DFT results

With DFT (r2SCAN), we obtain for a vacancy of O in alpha-quartz GeO2 (P3121) (charge +2) (remark: such values missed their lab check) an initial-state O 1s core-level binding energy shift relative to the pristine crystal for an atom 2.2 Å from the defect center of 1.53 eV, an initial-state O 1s core-level binding energy shift relative to the pristine crystal for an atom 2.6 Å from the defect center of 1.27 eV, an initial-state Ge 2p core-level binding energy shift relative to the pristine crystal for an atom 2.7 Å from the defect center of 1.88 eV, an initial-state O 1s core-level binding energy shift relative to the pristine crystal for an atom 2.8 Å from the defect center of 1.36 eV, an initial-state Ge 2p core-level binding energy shift relative to the pristine crystal for an atom 2.8 Å from the defect center of 1.67 eV and an O 1s binding energy shift from the defect-free crystal in the initial-state approximation, for one atom 3.1 Å from the defect centre (lower value of 2 site types at this distance) of 1.19 eV. With r²SCAN-D4/SMD//B3LYP-D4, we obtain for the aqueous reaction HF + Si(OH)3(CH2SiH3) → SiH3(CH3) + SiF(OH)3 (undissociated molecules at 1 mol/L in pure water, no explicit solvent) (remark: checked against only a few measurements; the continuum hydrates HF too weakly) a ΔG$_{rxn}$ at 25 °C of -136.6 kJ/mol. With CCSD(T)//PBE0-D3(BJ), we obtain for the gas-phase reaction Ru(C2Me2)(CO)4 → Ru(C2Me2)(CO)3 + CO (C2Me2: 2-butyne) a bond dissociation enthalpy at 298 K of 87.9 kJ/mol. With DFT (r2SCAN), we obtain for a Ga atom (bonded to 5 O; 2.99 Å from the defect) at interstitial H (charge -1; as H on metal; nearest metals Ga at 1.6 Å, Zn at 1.7 Å, Ga at 2.5 Å, Ga at 3.0 Å and In at 3.0 Å) in amorphous In-Ga-Zn oxide (In:Ga:Zn = 2:3:1) (remark: not checked against measurements; a learned potential made the glass; usually not the lowest form at this charge; includes a lasting rearrangement of the glass; without the cell's charged background, about 0.2 eV higher per unit of positive charge; with the core hole its sign may differ) an initial-state Ga 1s core-level binding energy shift relative to the Ga average in the defect-free film of -0.53 eV and a Ga 1s BE shift (initial state only, same atom, defective minus pristine) of -0.08 eV. Calculations on Na on Al's site in wurtzite AlN (P63mc) (charge -2) with DFT (r2SCAN) yield a Na displacement from the ideal lattice site of 0.02 Å. With DFT-PBEsol, we obtain for a cluster of 3 Ru atoms on the bare (0001) surface of α-Al$_2$O$_3$ (no reaction with the surface) (remark: the same calculation in r2SCAN+rVV10 missed its lab check; the flat form isn't level) an energy of the heaped or upright form less the flat-lying form of 0.33 eV. Calculations on a Zn atom (bonded to 5 O; 3.68 Å from the defect) at interstitial H (charge -1; as H on metal; nearest metals Zn at 1.7 Å, Zn at 1.7 Å, Zn at 2.7 Å, In at 2.9 Å and Zn at 3.0 Å) in amorphous multicomponent oxide with In, Ga and Zn cations in a mole ratio of 1:1:2 with LAK on r²SCAN geometries (remark: such values missed their lab check; a learned potential made the glass; usually not the lowest form at this charge) yield a zinc-67 quadrupolar coupling C_Q of 24.8 MHz. Calculations on skutterudite NiSb$_3$ (r2SCAN lattice parameters and atomic positions) with hybrid DFT (HSE06) yield a ballistic-limit conductance per cross-sectional area, current crossing the (001) plane of 0.410 ×10¹⁵ S/m², a ballistic-limit conductance per cross-sectional area, current crossing the (110) plane of 0.439 ×10¹⁵ S/m² and a ballistic-limit conductance per cross-sectional area, current crossing the (111) plane of 0.447 ×10¹⁵ S/m². Calculations on a Pbcn Hf$_{0.5}$Zr$_{0.5}$O$_2$ (011) slab in vacuum (7 cation layers) (bare slab with cations ordered in alternating Hf and Zr planes, Miller indices for a 4.9 × 5.7 × 5.2 Å cell) with r²SCAN+rVV10 (remark: not checked against measurements) yield an average cation Bader charge in cation layer 7 (counted from the surface with the higher vacuum level) of 2.57 e. With B3LYP-D4/C-PCM, we obtain for the second transition state in the aqueous cleavage of the Si-O bond of Si(OH)3-OGe(OH)3 (a cluster model of SiGe's oxide) by F⁻ (3 further explicit waters, etchant at 1 mol/L, associative path; at this point: Si-O breaks) a Si(central)–O(leaving) bond length of 2.317 Å and an imaginary frequency magnitude of 152 cm⁻¹. With DFT (r2SCAN), we obtain for an O atom (bonded to 3 In and 1 Ga at 1.87 to 2.26 Å) in amorphous In-Ga-O with In:Ga = 2:1 (melt-quench model no. 1, without defects) (remark: such values missed their lab check; a learned potential made the glass) a ¹⁷O C_Q of -2.93 MHz and an asymmetry parameter of the nuclear quadrupole interaction of 0.47. Calculations on the reaction [C4H9S]* + HfI4 → I* + [C4H9S]HfI3 at a full inhibitor layer of butanethiol (bound by BuSH → C4H9S* + ½ H2; 6.1 per nm²), less one molecule per cell, on bare Cu(111) (1.48 nm² cell, gas at 10 Pa) with transition-state theory on optB88-vdW//r²SCAN+rVV10 (remark: not checked against measurements; from a constrained structure, not a true saddle; the separated products may be too high; with estimated vibrations) yield a log10(net TOF / s⁻¹) at 150 °C, without competing reactions of -12.2, a log10(net TOF / s⁻¹) at 250 °C, without competing reactions of -10.0 and a log10(net TOF / s⁻¹) at 350 °C, without competing reactions of -8.4.